Simulation summary

At the r2SCAN level, the (0001) facet of Fe2Si (space group P-3m1) (terminated by half a plane of Fe, with Si beneath) shows a local magnetic moment of the topmost Fe atoms of 2.76 Bohr magnetons.
At the RPA+ on r²SCAN's orbitals level, chlorine interstitial migration in rhombohedral LaAlO3 (singly positive) (remark: this method missed its lab check) shows an Em (3D) of 1.92 eV.
According to r²SCAN+rVV10 with HSE06 band edges, the Sb(Sn) defect in MgGa2SnAs4 (space group I-42m) has a (+/0) thermodynamic transition level above the valence band edge of 1.13 eV and a (+/0) thermodynamic transition level below the conduction band edge of 0.03 eV.
At the HSE06 level, the O(Br) defect in ZnBr2 (space group I4_1/acd) (site 16d at 0 0.25 0.0) (remark: further charges may be stable) shows a (0/-) thermodynamic transition level above the valence band edge of 2.00 eV and a (0/-) thermodynamic transition level below the conduction band edge of 2.51 eV.